Crystal; Symmetry; Case; Theory; Remark; Result
amorphous InGaZnO4 quenched at 3 K/ps; -; "O atom (bonded to 1 Ga and 3 Zn; 3.09 Å from the defect) at an O vacancy holding one H (charge +1; as H on metal; the missing O was bonded to 2 In, 1 Ga and 1 Zn; nearest metals Ga at 1.6 Å, Zn at 2.0 Å, In at 2.2 Å, In at 2.6 Å and Zn at 3.3 Å)"; r²SCAN; "not checked against measurements; a learned potential made the glass; without the cell's charged background, about 0.2 eV higher per unit of positive charge; with the core hole its sign may differ"; "initial-state contribution to the O 1s binding energy shift from the average over O atoms in the defect-free film 0.35 eV; O 1s binding energy shift in the initial-state approximation, relative to the same atom without the defect 0.16 eV"
bare (110) face of tungsten; -; "dicarbonyl(methylcyclopentadienyl)(nitrosyl)molybdenum adsorbed on a full inhibitor layer of (dimethylamino)trimethylsilane (bound by SiMe3(NMe2) → SiC5H14N* + ½ H2; 2.0 per nm²), 1.48 nm² cell"; rev-vdW-DF2//r²SCAN+rVV10; not checked against measurements; energy change on adsorption of the intact molecule (negative if bound) -0.52 eV
Br2 on fluorinated monoclinic HfO2(-111) with 18.3 F/nm²; -; coverage 0.76 per nm², intact; r²SCAN+rVV10; the surface is metastable, as it has a lower form; "deformation energy of the substrate 0.09 eV; deformation energy of the adsorbate 0.00 eV; adsorbate-slab interaction energy, excluding deformation energies -0.54 eV; change in nonlocal dispersion energy on adsorption -0.26 eV; adsorption-induced change in zero-point energy 0.01 eV; highest adsorbate harmonic frequency 320 cm-1"
gaseous AlMePh; -; name: methyl(phenyl)aluminium; ωB97M-V without VV10//ωB97X-D3(BJ); -; molecular dipole moment 0.35 D
N2H4* + F* → NH2NH* + HF* on Mo(110) (10.7 F/nm² precoverage); -; 1.12 nm² cell; harmonic transition-state theory on RPBE//rev-vdW-DF2; "the layer rearranges into a higher form than its reference, and a lower one may exist; the layer has a lower arrangement that the search missed"; "log10 of the site-normalized forward rate constant in s⁻¹ at unit coverages, 200 °C -1.6; log10 of the site-normalized forward rate constant in s⁻¹ at unit coverages, 300 °C 0.9; log10 of the site-normalized forward rate constant in s⁻¹ at unit coverages, 400 °C 2.7"
Al; Fm-3m; N-O pair (interstitial N and interstitial O), 108-site supercell, 3.24 Å apart, sharing no host neighbours, N beside 4 Al, O beside 4 Al; r²SCAN; -; "change in relaxation volume upon pair formation -0.5 Å³; largest shift in position of any host atom 0.18 Å; QTAIM atomic charge q(N) -2.47 e; shortest N-Al interatomic distance 1.85 Å; QTAIM atomic charge q(O) -1.86 e; shortest O-Al interatomic distance 1.87 Å"
NiSi; Pnma; MnP-type structure, axes b < a < c, in tension along [010], other stresses relaxed; r²SCAN; -; minimum eigenvalue of the acoustic tensor at 15.8% tensile strain 10.4 GPa
amorphous SiO2 with 4.1 OH per nm²; -; "reaction [C2H3O2]* + CoCp2 → C5H5* + [C2H3O2]Co(C5H5) (CoCp2 = bis(cyclopentadienyl)cobalt) at a full inhibitor layer of acetic acid (bound by AcOH + OH* → C2H3O2* + H2O; 3.4 per nm²), 1.45 nm² cell"; HSE06-D3(BJ)//r²SCAN+rVV10; "not checked against measurements; one patch of a glass that a learned potential made; the slab has a lower form"; "E(adsorbed products) − E(separated reactants) 0.96 eV; E(separated products) − E(separated reactants) 1.13 eV"
amorphous HfO2 and amorphous SiO2 between TiN(001) electrodes with 1.7 more O per nm²; -; "O atom (bonded to 3 Hf at 2.02 to 2.12 Å; 4.2 Å into the amorphous HfO2 from the electrode's outer plane) in a stack"; r²SCAN ΔSCF; "atoms' shifts narrowly missed their lab check; one small model of the interface; the oxide's binding energies are probably too high"; binding energy of the oxygen 1s core level from the Fermi energy, calibrated using one experimental line 531.57 eV
CuAu-I ordered GaInAs2; -; As-on-In antisite (As_In), an ordered alloy, in its lowest form at each charge; DD-r²SCAN; not checked against measurements; "Ω_rel for q = +1 with EF at the valence-band maximum -1.2 Å³; relaxation volume in charge state +1 with the Fermi level at the conduction band minimum 14.7 Å³; change in formation energy per unit tensile biaxial strain in the (001) plane for charge state +1 with the Fermi level at the valence band maximum -29 meV/%; sensitivity of the formation energy to tensile strain along [100] of the tetragonal unit cell with transverse directions stress-free, charge state +1, EF = VBM -14 meV/%"
clean (100) surface of TiN; -; "reaction Mo(PhEt)2 → C16H19Mo* + H* (by C-H scission, on the surface's metal atoms; Mo(PhEt)2 = bis(ethylbenzene)molybdenum) at a full inhibitor layer of bis(dimethylamino)dimethylsilane (bound by SiMe2(NMe2)2 → SiC4H12N* + C2H6N*; 1.1 per nm²), less one molecule per cell,, 1.78 nm² cell"; r²SCAN+rVV10; "not checked against measurements; a structure isn't fully relaxed"; E(adsorbed products) − E(separated reactants) -2.44 eV
beta-Si3N4 (0001) surface, 6.0 NH2/nm² + 6.0 NH/nm²; -; reaction N-H* + HfCl4 → N-HfCl3* + HCl (first ligand exchange), 1.50 nm² cell; RPBE//r²SCAN+rVV10; "r2SCAN+rVV10 missed its lab check on barriers; a lower path may exist"; "transition-state energy relative to the separated reactants 1.11 eV; reverse barrier from an intermediate 0.64 eV"
H interstitial near the m-HfO2(001)/a-SiO2 interface; -; 1.5 Å into the amorphous SiO2 from interface 1, bonded to 1 O at charge +1, bonded to 1 Hf + 1 Si at charge -1, Fermi level at the VBM of monoclinic HfO2, against H2 molecules; r²SCAN; "one site in one model; the H stays a proton, with its electrons on the stack's own atoms; not checked against measurements"; E_form(q = 0) 1.75 eV
CH3C(O)NCH(ads) on Co(0001); -; -; rev-vdW-DF2; -; C-O bond length of the adsorbed species 1.25 Å
reaction MoHCp2* → MoH(Cp)* + (Cp)* on Si-terminated tetragonal MoSi2(112); -; -; harmonic transition-state theory on r²SCAN+rVV10//rev-vdW-DF2; the same calculation in rev-vdW-DF2 missed its lab check on barriers; "lg(k_fwd/s⁻¹) at 200 °C 2.1; lg(k_fwd/s⁻¹) at 300 °C 4.0; lg(k_fwd/s⁻¹) at 400 °C 5.4"
4H-SiC; P63mc; B on Si's site next to F on C's site, 4H polytype, charge +2, Cs symmetry, local vibrational mode: the highest of 2, mostly of atoms other than the defect's B and F, in a phonon gap; PBEsol at r²SCAN's lattice; its lab check passed, but had no case like this; harmonic vibrational frequency 693 cm-1
Cu(111) with one top-layer Cu atom replaced by Ag; -; -; RPBE on rescaled rev-vdW-DF2 geometries; the same calculation in rev-vdW-DF2 missed its lab check on pure metals; "Ag_Cu defect formation energy with chemical potentials from solid Ag and solid Cu -0.04 eV; seg. energy (ref. like site at depth 4.1 Å, negative favors this site) -0.49 eV"
gas-phase dissociative ionization e⁻ + BMe2Cl → BMeCl + CH3⁺ + 2 e⁻; -; -; CCSD(T)//ωB97X-D3(BJ); not checked against measurements; thermodynamic threshold energy at 0 K 14.25 eV
CdAu3; Pm-3m; -; r²SCAN + SOC; not checked against measurements; "electron-phonon coupling constant λ 0.413; λtr 0.453; ω_log 6.82 meV"
bare monoclinic ZrO2(-111); -; ordered monolayer of the amine C8H19N (R-NH2 → RNH2*, R = octyl), 4.51 molecules per nm², 2 per cell; r²SCAN+rVV10 on rev-vdW-DF2 geometries; not checked against measurements; monolayer formation energy per molecule from the uncoated substrate and the vapor (negative values favorable) -1.66 eV
dissociative electron ionisation of an isolated RuCl(OH) molecule into Ru(OH)⁺, atomic chlorine and 2 outgoing electrons; -; -; r²SCAN-D4//ωB97X-D3(BJ); not checked against measurements; thermodynamic threshold energy at 0 K 12.00 eV
the reaction Al(CH3CH(CH2)CH3)* → Al* + CH3CH(CH2)CH3* on Al-terminated RuAl(100); -; -; r²SCAN+rVV10//rev-vdW-DF2; the same calculation in rev-vdW-DF2 missed its lab check; activation barrier relative to the adsorbed reactant 0.36 eV
1e⁻ reduction of aqueous [VF2(H2O)4]⁺; -; -; ωB97M-V/C-PCM//B3LYP-D4 with no outer waters and a literature proton hydration energy; the same calculation in ωB97M-V/SMD missed its lab check; standard reduction potential E° versus the standard hydrogen electrode -0.54 V
the reaction Rh(acac)(CO)2(g) + 3 O2(g) → Rh(s) + 3 CO2(g) + 4 CO(g) + 7/2 H2(g); -; acac: acetylacetonate; RPBE//rev-vdW-DF2; this method missed its lab check, putting depositions too far uphill; "E_elec(products) − E_elec(reactants) -7.64 eV; Gibbs free energy of reaction at 200 °C and 1 bar partial pressure of each gas -12.58 eV; Gibbs free energy of reaction at 300 °C and 1 bar partial pressure of each gas -13.43 eV; Gibbs free energy of reaction at 400 °C and 1 bar partial pressure of each gas -14.29 eV"